Simulation summary

| crystal | symmetry | case | functional | result |
|---|---|---|---|---|
| orthorhombic ScSbO₄ | Cmmm | hole carriers | HSE06+SOC | Seebeck coefficient α for a doping density of 1e+18/cm³ at room temperature 561 μV K⁻¹; Seebeck coefficient α for a doping density of 1e+19/cm³ at room temperature 364 μV K⁻¹; Seebeck coefficient α for a doping density of 1e+20/cm³ at room temperature 177 μV K⁻¹; Seebeck coefficient α for a doping density of 1e+21/cm³ at room temperature 53 μV K⁻¹ |
| tetragonal La₂ZnTi₂O₈ | P4̄m2 | hole carriers | r²SCAN+SOC | Seebeck coefficient α for a doping density of 1e+18/cm³ at room temperature 663 μV K⁻¹; Seebeck coefficient α for a doping density of 1e+19/cm³ at room temperature 464 μV K⁻¹; Seebeck coefficient α for a doping density of 1e+20/cm³ at room temperature 268 μV K⁻¹; Seebeck coefficient α for a doping density of 1e+21/cm³ at room temperature 104 μV K⁻¹ |
| monoclinic Sb₂SeS₂ | C2/m | hole carriers | HSE06+SOC | Seebeck coefficient α for a doping density of 1e+18/cm³ at room temperature 496 μV K⁻¹; Seebeck coefficient α for a doping density of 1e+19/cm³ at room temperature 299 μV K⁻¹; Seebeck coefficient α for a doping density of 1e+20/cm³ at room temperature 116 μV K⁻¹; Seebeck coefficient α for a doping density of 1e+21/cm³ at room temperature 55 μV K⁻¹ |
| trigonal Sn₂Sb₂Te₅ | P3̄m1 | n-type conduction | HSE06+SOC | Seebeck coefficient α for a doping density of 1e+18/cm³ at room temperature -287 μV K⁻¹; Seebeck coefficient α for a doping density of 1e+19/cm³ at room temperature -169 μV K⁻¹; Seebeck coefficient α for a doping density of 1e+20/cm³ at room temperature -57 μV K⁻¹ |